Simulation summary

With r²SCAN+rVV10, we obtain for an As(Co) center in Heusler MnCo2Sn (1 in 16) a D(E) averaged from about 0.4 eV below to about 0.4 eV above EF of 0.349 states/eV per atom, a spin polarization ratio near the Fermi energy of 16.32 %, a M_tot per cell of 46.01 μ_B and a largest atomic spin magnetic moment of 3.599 μ_B. Calculations on monoclinic Fe12Ir2AlSn (space group P2/m, #10) with TM yield a D(E) averaged from about 0.4 eV below to about 0.4 eV above EF of 0.728 states/eV per atom, a spin polarization ratio near the Fermi energy of -27.70 % and a largest atomic spin magnetic moment of 2.681 μ_B. Calculations on a Pd(Si) center in orthorhombic CoNiSi (space group Pnma, #62) (1 in 8) with HSE12 yield a D(E) averaged from about 0.4 eV below to about 0.4 eV above EF of 0.241 states/eV per atom, a spin polarization ratio near the Fermi energy of -3.49 %, a M_tot per cell of 13.13 μ_B and a largest atomic spin magnetic moment of 1.758 μ_B. Calculations on As substituting for Al in NiAl2O4 (space group Fd-3m) (25% As) with AM05 yield a D(E) averaged from about 0.4 eV below to about 0.4 eV above EF of 0.526 states/eV per atom, a spin polarization ratio near the Fermi energy of -77.69 %, a M_tot per cell of 3.709 μ_B and a largest atomic spin magnetic moment of 1.360 μ_B. Calculations on HfZrSe2Te2 (space group Pm) with r2SCAN yield a D(E) averaged from about 0.4 eV below to about 0.4 eV above EF of 0.146 states/eV per atom. Calculations on a Cu(Os) center in cubic ThOs2 (space group Fd-3m, #227) (1 in 16) with r2SCAN yield a D(E) averaged from about 0.4 eV below to about 0.4 eV above EF of 0.914 states/eV per atom. Calculations on a neutral Co(Sc) center in hexagonal Sc3Co2In4 (space group P-6, #174) (27-atom cell) with PBEsol yield a D(E) averaged from about 0.4 eV below to about 0.4 eV above EF of 0.695 states/eV per atom, a spin polarization ratio near the Fermi energy of -14.15 %, a M_tot per cell of 3.633 μ_B and a largest atomic spin magnetic moment of 1.546 μ_B. Calculations on a Cd(In) center (11-fold site) in trigonal Pt2In3 (space group P-3m1, #164) (1 in 18) with HSE06 yield a D(E) averaged from about 0.4 eV below to about 0.4 eV above EF of 0.205 states/eV per atom. Calculations on cubic Yb4Rh7As6 (space group Im-3m, #229) with optPBE-vdW (remark: 4f moments left out) yield a D(E) averaged from about 0.4 eV below to about 0.4 eV above EF of 0.409 states/eV per atom and a largest atomic spin magnetic moment of 0.000 μ_B. With r²SCAN+rVV10, we obtain for a neutral Si vacancy (site 4 of 4) in Co5Ni3Si4 (space group Pm) (24-atom cell) a D(E) averaged from about 0.4 eV below to about 0.4 eV above EF of 0.592 states/eV per atom, a spin polarization ratio near the Fermi energy of -39.09 %, a M_tot per cell of 11.05 μ_B and a largest atomic spin magnetic moment of 1.420 μ_B. Calculations on trigonal BaCa2RuFe2O9 (space group P3m1, #156) with PBEsol+U yield a D(E) averaged from about 0.4 eV below to about 0.4 eV above EF of 0.522 states/eV per atom, a spin polarization ratio near the Fermi energy of 27.22 % and a largest atomic spin magnetic moment of 4.034 μ_B. Calculations on a Li(Mg) center in hexagonal Mg2Cu3Ge (space group P6_3/mmc, #194) (1 in 12) with LDA yield a D(E) averaged from about 0.4 eV below to about 0.4 eV above EF of 0.207 states/eV per atom.